With hybrid DFT (HSE06), we obtain for a substitutional Pb impurity at the Tl site (next to 2 At and 4 Br) in Tl4Br3At (space group Cmmm, orthorhombic) (1 in 16) (remark: doubtful: it includes the strain energy of another functional's geometry) a substitution energy of 1.60 eV.
Calculations on a substitutional Pb impurity at the Bi site in NiBi2 (space group Pa-3, cubic) (1 in 16) with DFT (PBEsol) yield a substitution energy of 0.30 eV.
With DFT (r2SCAN), we obtain for Ag substituting for Cd in CdInSbS (space group R3m) (1 in 7) (remark: doubtful) a substitution energy of 0.91 eV.
With r2SCAN+rVV10, we obtain for a substitutional Sb impurity at the Pt site in moncheite (platinum ditelluride) (1 in 9) (remark: doubtful) a substitution energy of 1.56 eV.
Calculations on a substitutional Bi impurity at the Se site (site 1 of 2) in a sheet of diantimony triselenide (Sb2Se3) (1 in 18) with hybrid DFT (HSE06) (remark: doubtful: it includes the strain energy of another functional's geometry) yield a substitution energy of 1.66 eV.
Calculations on a substitutional S impurity at the P site in RbK2P (space group Fm-3m, cubic) (1 in 8) with DFT (PBEsol) (remark: doubtful) yield a substitution energy of -0.73 eV.
With optB88-vdW, we obtain for a substitutional Sn impurity at the Sb site in Ca2BiSbO6 (space group R-3, rhombohedral) (1 in 4) (remark: doubtful: it includes the strain energy of another functional's geometry) a substitution energy of 0.77 eV.
Calculations on Zn substituting for Mg in Mg2Hf2Ti (space group I4/mmm) (1 in 10) with MACE-MPA-0 (machine-learned potential) yield a substitution energy of -0.27 eV.